crystal  case  theory  remark  result
GaEt3 adsorbed on TiN(111), with a full layer of NH in the places of the next N  coverage 1.08 per nm², intact  r2SCAN+rVV10  an idealized termination  shortest nonbonded distance from adsorbate Ga to surface H 2.83 Å
transfer of one hydrogen atom from adsorbed MoO(NH3) to the Mo/N-terminated β-Mo2N(001) surface to leave adsorbed MoO(NH2)  -  r2SCAN+rVV10//rev-vdW-DF2  the same calculation in rev-vdW-DF2 missed its lab check  activation barrier from the adsorbed reactant 0.44 eV